DFT results

## a Si dangling bond (backed by three C) with B in place of the Si near the interface of nitrided SiO2 on the polar faces of 4H-SiC, 0.7 Å into the 4H-SiC from interface 1, the Si face, (0001), of 4H-SiC against nitrided SiO2
r2SCAN results
remark: one site in one model; shallow levels aren't counted
lowest-energy charge state throughout the 4H-SiC gap: 0.00 e